Simulation summary

* Ga5PAs4 (R-3m): GGA-PBEsol (remark: doubtful) near-Fermi-level density of states (DOS, window half-width ≈ 0.2 eV) 0.534 states/eV per atom